G0W0 from r²SCAN + r²SCAN relaxation energies predicts that substitutional Zr on the Y site (Zr_Y) in YAG garnet (remark: less sure for a partly filled d or f shell; the host's gap may be too narrow; not converged with the cell's size; not checked against measurements) has a transition level above valence band (+1/0) of 5.54 eV.
ωB97M-V/SMD//B3LYP-D4 with 12 explicit outer waters predicts that [VO(H2O)5]²⁺ + F⁻ = [VOF(H2O)4]⁺ + H2O in aqueous solution (remark: this method missed its lab check; the method's mean absolute error on like measurements is 1.8 log units; a structure keeps a stray imaginary mode) has a log10 of the binding constant at 25 °C of 5.3 and a standard Gibbs energy of reaction at 25 °C of -30.2 kJ/mol.
transition-state theory on r²SCAN+rVV10 predicts that the reaction HfCl4 → HfCl3* + Cl* at a full inhibitor layer of (dimethylamino)trimethylsilane (bound by SiMe3(NMe2) → SiC5H14N* + ½ H2; 1.8 per nm²) on bare Pt(111) slab (lateral cell area 1.67 nm², under 10 Pa of gas) (remark: not checked against measurements; from a constrained structure, not a true saddle; the inhibitors move aside, over an unknown barrier; the product can fall back, so it assumes a further step that takes 1 s; the top may be a constrained point on the way into the layer; with estimated vibrations) has a log10 of the net rate per site in s⁻¹, ignoring competing reactions (150 °C) of -0.4, a log10 of the net rate per site in s⁻¹, ignoring competing reactions (250 °C) of -0.7 and a log10 of the net rate per site in s⁻¹, ignoring competing reactions (350 °C) of -2.2.
DD-r²SCAN predicts that a vacancy of Si in HfSiO4 in I41/amd (in its lowest form at each charge) (remark: a doubtful state; not checked against measurements) has a lowest principal value of the elastic dipole (positive if it expands the crystal) (charge -4, Fermi level at the valence band top) of 5.8 eV, a middle principal value of the elastic dipole (positive if it expands the crystal) (charge -4, Fermi level at the valence band top) of 7.1 eV and a highest principal value of the elastic dipole (positive if it expands the crystal) (charge -4, Fermi level at the valence band top) of 21.6 eV.
rev-vdW-DF2 predicts that CCHCHC(C)O on Ir(211) (remark: this method missed its lab check) has a formation energy (against CH4(g), H2O(g) and H2(g)) of 5.04 eV.
PBEsol ΔSCF on r²SCAN geometries predicts that Ge on Si's site next to Zn on Si's site in diamond cubic Si in Fd-3m (charge -2, atom: Si with 1 Zn at 2.33 Å and 3 Si at 2.34 Å, 2.3 Å from the defect) (remark: such values missed their lab check; one k-point can split like atoms by about 0.3 eV; the frozen core may make Si's shifts 10 to 20% too large) has a core-level Si 2p binding-energy shift (relative to the perfect crystal) of -1.18 eV.
r²SCAN+rVV10 predicts that a short-circuited Pt(001)/PbTiO3(001)/Pt(001) capacitor with a tetragonal P4mm film (17 cation planes thick, ending in PbO, fcc Pt strained to fit the film, abrupt single-domain model, with La in place of all the outermost cations at its top interface, polarized away from the top interface, planes counted from the interface that the polarization points away from) (remark: not checked against measurements) has a mean cation Bader charge in cation plane 7 of 1.43 e, a mean cation Bader charge in cation plane 8 of 2.29 e, a mean cation Bader charge in cation plane 9 of 1.43 e, a mean cation Bader charge in cation plane 10 of 2.29 e, a mean cation Bader charge in cation plane 11 of 1.43 e and a mean cation Bader charge in cation plane 12 of 2.29 e.
HSE06 predicts that Li on Zr's site in monoclinic ZrO2 in P21/c (net spin 1 μB at charge 0 and 0 μB at charge -1) (remark: the host also self-traps holes; from an extrapolated curve; such barriers missed their lab check, and real ones can be far lower) has a classical capture barrier from the configuration-coordinate curves (hole capture at charge -1) of 0.01 eV.
PBE0-D3(BJ)/SMD//B3LYP-D4 gives the aqueous oxidation of the Si-Si bond of Si(OH)3-SiH3 (a cluster model of silicon) by H2O2 with HF (3 further explicit waters, etchant at 1 mol/L, its parts already together, multistep oxidation) (remark: this method missed its lab check; the change with temperature is unreliable) a log10 of the Eyring rate per bond in s⁻¹ (80 °C, 1 mol/L of preassociated etchant) of -0.5.
one-shot HSE06 on r²SCAN+rVV10 orbitals and geometries predicts that a free-standing (101) film of 5 cation layers cut from tetragonal (P42/nmc) HfO2 (indexed on a 3.6 × 3.6 × 5.2 Å cell, with 3 H2O taken up on each face per 45 Å² cell) (remark: not checked against measurements; it may have no barrier to the lower form; sensitive to the arrangement of H; only metastable; the k-mesh can miss a band edge) has an ionisation energy (mean of both faces) of 7.19 eV, an electron affinity (mean of both faces) of 0.86 eV and a theoretical band gap (counting any surface states) of 6.33 eV.
harmonic transition-state theory on optB88-vdW//rev-vdW-DF2 predicts that the reaction SiCl* → Cl* + Si* on Si-terminated Mo5Si3(110) (remark: the same calculation in rev-vdW-DF2 missed its lab check on barriers; the saddle is mainly another motion than the bond's breaking) has a log10 of the forward rate constant in s⁻¹ (200 °C) of 2.7, a log10 of the forward rate constant in s⁻¹ (300 °C) of 4.5, a log10 of the forward rate constant in s⁻¹ (400 °C) of 5.7 and a log10 of the backward rate constant in s⁻¹ (300 °C, per site at unit coverages) of 4.1.
binary-encounter-Bethe (BEB) theory on Hartree-Fock orbitals with an ωB97M-V threshold predicts that gaseous c-C4H2F4 (name: 3,3,4,4-tetrafluorocyclobutene) (remark: not checked against measurements) has an electron energy at the peak of the ionization cross section of 108 eV.